At the r²SCAN level, monoclinic GaInSrBaO$_5$ (Cm) (remark: doubtful: it includes the strain energy of another functional's geometry) shows an energy relative to the composition-weighted average of Ba$_2$InGaO$_5$ and Sr$_2$InGaO$_5$ in their Ima2 forms of 11.91 meV atom⁻¹.